| crystal | space group | theory | cell volume per atom [Å^3/atom] |
|---|---|---|---|
| LaLuPS | R3m | r2SCAN | 23 |